reaction CoCp(CO)2(g) + 5/2 SiH2I2(g) → CoSi2(s) + CpH(g) + 1/2 SiI2(g) + 2 CO(g) + 4 HI(g); RPBE//rev-vdW-DF2 (remark: this method missed its lab check, putting depositions too far uphill); E<sub>elec</sub>(products) − E<sub>elec</sub>(reactants) 3.28 eV; Gibbs reaction energy at 200 °C, all gases at 1 bar each 0.56 eV; Gibbs reaction energy at 300 °C, all gases at 1 bar each 0.05 eV; Gibbs reaction energy at 400 °C, all gases at 1 bar each -0.46 eV
amorphous In-Zn-O with In:Zn = 1:2, 11 O atoms (those within 4 Å of the defect) at interstitial H (charge -1; as H on metal; nearest metals Zn at 1.6 Å, Zn at 1.7 Å, In at 2.8 Å, Zn at 2.8 Å and Zn at 3.3 Å); r2SCAN meta-GGA (remark: not checked against measurements; a learned potential made the glass; usually not the lowest form at this charge; without the cell's charged background, about 0.2 eV higher per unit of positive charge); average initial-state O 1s BE shift vs. the same atoms in the defect-free cell -0.15 eV
cubic AuAl<sub>2</sub> (purple plague) (Fm-3m), La<sub>Au</sub>; r2SCAN meta-GGA; Bader charge on La 1.39 e; atomic magnetic moment of lanthanum 0 μ_B; relaxation volume 10.8 Å3; shortest lanthanum-gold distance 3.01 Å; shortest lanthanum-aluminum distance 3.14 Å
amorphous Zn2SiO4, reaction Zn-O + H2 → Zn-H + H-O of one molecule with one Zn-O bond, at one 1.94 Å bond picked as typical, with the attacked Zn bonded to 4 O, and the leaving O to 1 Si and 2 Zn at angles of 101° and 134° to the bond; r²SCAN+rVV10 (remark: a learned potential made the glass); zero-point vibrational energy correction for the pre-reactive complex with respect to the separated molecule and glass 0.15 eV
the reaction Pt(acac)2* → Pt(CH3C(O)CHC(CH2)O)(acac)* + H* on Pt(111), acac: acetylacetonate; rev-vdW-DF2 (remark: this method missed its lab check); reaction barrier measured from the adsorbed reactant 0.69 eV; transition-state energy referenced to the vapour-phase reactant -1.77 eV
H_i in the interfacial region of GeO<sub>2</sub> on Ge(110), 1.3 Å from interface 2 in a-GeO<sub>2</sub>, bonded to 1 O for q = +1 and to 1 O for q = -1; TASK (remark: one site in one model; the H stays a proton, with its electrons on the stack's own atoms; its depth differs with its charge; the same calculation in HSE06 missed its lab check); E<sub>t</sub> − E<sub>v</sub> (+1/-1), Ge 0.58 eV
amorphous Al<sub>2</sub>O<sub>3</sub> sandwiched between W(110) electrodes with 6.2 additional O atoms/nm², O vacancy (1.4 Å outside the electrode's outer plane; nearest its centre are W at 1.9 Å, Al at 2.0 Å and W at 2.1 Å) in a stack; PBEsol on r²SCAN geometries (remark: atoms' shifts narrowly missed their lab check; one small model of the interface; the stack has a lower, rebuilt form); average initial-state O 1s BE shift due to the defect for 2 atoms 2.7 Å from its center 0.03 eV; initial-state O 1s binding energy shift due to the defect, for a single atom 2.9 Å from the defect centre -0.02 eV; initial-state W 4f binding energy shift due to the defect, for a single atom 3.1 Å from the defect centre -0.01 eV; initial-state Al 2p binding energy shift due to the defect, for a single atom 3.2 Å from the defect centre -0.01 eV; initial-state Al 2p binding energy shift due to the defect, for a single atom 3.3 Å from the defect centre -0.02 eV; defect-induced O 1s XPS binding energy shift in the initial-state approximation for the one atom of the lower-valued of 2 types located 3.3 Å from the center of the defect -0.02 eV
hydrogen-passivated Si(110) surface with one H per outermost Si atom, surface Si atom (bonded to 3 Si, and to Cl of the adsorbate; 2.1 Å below the adsorbate-free surface's top heavy atom) beside reacted ClF3 (split into Cl (on Si) and 3 × F (on Si)), areal coverage of 0.80 per square nanometer; r²SCAN+rVV10 (remark: other products may be lower); Si-Si bond length (min) 2.33 Å; longest Si–Si bond length 2.34 Å; length of the Si-Cl bond to the adsorbed species 2.09 Å
reaction RuH<sub>2</sub>(PF<sub>3</sub>)<sub>4</sub>* → RuH<sub>2</sub>(PF<sub>3</sub>)<sub>3</sub>* + PF<sub>3</sub>* on Al-terminated RuAl(100) precovered with 1.9 CH<sub>3</sub>CH(CH<sub>2</sub>)CH<sub>3</sub> per nm², supercell area of 1.61 nm²; RPBE//rev-vdW-DF2 (remark: any barrier to entering the layer is left out; further bonds break past the saddle); transition-state energy referenced to the vapour-phase reactant 1.40 eV
antipolar orthorhombic (Pbca) ZrO2 with Ba on 3.12% of the cation sites and W on 3.12% of the cation sites, stress-free, one quasi-random Zr30BaWO64 cell; r²SCAN+rVV10; effective coordination number of oxygen 3.3; average bond distance of O to its bonded neighbors 2.139 Å
amorphous Ga-Zn-O with Ga:Zn = 1:5, O atom (bonded to 4 Zn; 2.23 Å from the defect) at an O vacancy holding two H (charge +2; as one H on metal and a hydroxyl; the missing O was bonded to 4 Zn; nearest metals Zn at 1.9 Å, Zn at 1.9 Å, Zn at 2.3 Å, Zn at 2.9 Å and Zn at 3.1 Å); LAK on r²SCAN geometries (remark: such values missed their lab check; a learned potential made the glass); ¹⁷O quadrupolar coupling constant C_Q -2.59 MHz
amorphous Ga-Zn-O with Ga:Zn = 1:1, Zn atom (bonded to 4 O; 2.35 Å from the defect) at interstitial H (charge +1; as a hydroxyl; nearest metals Ga at 2.3 Å, Ga at 2.3 Å, Zn at 2.4 Å, Ga at 2.7 Å and Zn at 3.0 Å); r2SCAN meta-GGA (remark: not checked against measurements; a learned potential made the glass; includes a lasting rearrangement of the glass; without the cell's charged background, about 0.2 eV higher per unit of positive charge; with the core hole its sign may differ); initial-state Zn 1s core-level shift (CLS) from the mean Zn binding energy in the defect-free film 0.11 eV; Zn 1s binding energy shift in the initial-state approximation, relative to the same atom without the defect 0.13 eV